{"formula": "gas-phase ligand-exchange intermediate (reactants ReF6 + TiCl4, products ReClF5 + TiCl3F)", "case": "multiplicity 2, with the old bond retained and the new bond formed", "xc": "r2SCAN-D4//ωB97X-D3(BJ)", "remark": "not checked against measurements; strong spin-orbit coupling is left out", "H − H(separated reactants) at 298 K [kJ mol⁻¹]": 38.8}
{"formula": "product complex of the gas-phase ligand exchange Co(tmeda)Cl2 + SiH(CH3)3 → CoH(tmeda)Cl + SiCl(CH3)3", "case": "quartet; tmeda: tetramethylethylenediamine", "xc": "r2SCAN-D4//ωB97X-D3(BJ)", "remark": "not checked against measurements", "H − H(separated reactants) at 298 K [kJ mol⁻¹]": 39.8}
{"formula": "the reactant complex of the gas-phase protolysis SnCl4 + (CH3)2NNH2 → Sn(CH3N(CH3)NH)Cl3 + HCl", "case": "singlet", "xc": "ωB97M-V//ωB97X-D3(BJ)", "remark": "not checked against measurements", "H − H(separated reactants) at 298 K [kJ mol⁻¹]": -79.4}
{"formula": "reactant adduct in the vapor-phase protolysis step Sn(NH2)2Cl2 + NH3 → Sn(NH2)3Cl + HCl", "case": "singlet state", "xc": "ωB97M-V//ωB97X-D3(BJ)", "remark": "not checked against measurements", "H − H(separated reactants) at 298 K [kJ mol⁻¹]": -48.7}
{"formula": "reactant complex of the gas-phase protolysis TiCpCl3 + N2H4 → Ti(NH2NH)Cl3 + CpH", "case": "singlet state", "xc": "PW6B95-D3(BJ)//ωB97X-D3(BJ)", "remark": "not checked against measurements", "H − H(separated reactants) at 298 K [kJ mol⁻¹]": -50.9}
{"formula": "reactant adduct in the vapor-phase protolysis step SiF4 + (CH3)2NNH2 → SiF3NHN(CH3)2 + HF", "case": "singlet state", "xc": "PBE0-D3(BJ)//ωB97X-D3(BJ)", "remark": "not checked against measurements", "H − H(separated reactants) at 298 K [kJ mol⁻¹]": -47.5}
{"formula": "product complex for the gas-phase ligand-exchange reaction RuOF4 + GeH4 → RuH(O)F3 + GeH3F", "case": "singlet state", "xc": "PBE0-D3(BJ)//ωB97X-D3(BJ) (ωB97X-V for some structures)", "remark": "not checked against measurements", "H − H(separated reactants) at 298 K [kJ mol⁻¹]": -117.1}
{"formula": "the reactant complex of the gas-phase ligand exchange Ta(CH3)3Cl2 + Zn(C2H5)2 → Ta(C2H5)(CH3)3Cl + Zn(C2H5)Cl", "case": "singlet", "xc": "PBE0-D3(BJ)//ωB97X-D3(BJ)", "remark": "not checked against measurements", "H − H(separated reactants) at 298 K [kJ mol⁻¹]": -13.0}
{"formula": "product complex of the gas-phase ligand exchange Ta((CH3)3CN)(N(CH3)2)3 + Al(CH3)3 → Ta((CH3)3CN)(N(CH3)2)2(CH3) + Al(N(CH3)2)(CH3)2", "case": "singlet state", "xc": "PBE0-D3(BJ)//ωB97X-D3(BJ)", "remark": "not checked against measurements", "H − H(separated reactants) at 298 K [kJ mol⁻¹]": -165.5}
{"formula": "the product complex of the gas-phase protolysis Hf(N(CH3)2)4 + N2H4 → Hf(N(CH3)2)3(NH2NH) + HN(CH3)2", "case": "singlet", "xc": "PBE0-D3(BJ)//ωB97X-D3(BJ)", "remark": "not checked against measurements", "H − H(separated reactants) at 298 K [kJ mol⁻¹]": -79.8}
{"formula": "intermediate of the gas-phase ligand exchange MoO2(acac)2 + SiH3N(CH3)2 → MoO2(N(CH3)2)(acac) + SiH3OC(CH3)(CHC(CH3)(O))", "case": "singlet, with both the old and the new bonds; acac: acetylacetonate", "xc": "ωB97M-V//ωB97X-D3(BJ) (ωB97X-V for some structures)", "remark": "not checked against measurements", "H − H(separated reactants) at 298 K [kJ mol⁻¹]": -10.6}
{"formula": "pre-reaction complex of the gas-phase protolysis InF3 + (CH3)3CNH2 → In((CH3)3CNH)F2 + HF", "case": "singlet state", "xc": "PBE0-D3(BJ)//ωB97X-D3(BJ)", "remark": "not checked against measurements", "H − H(separated reactants) at 298 K [kJ mol⁻¹]": -164.5}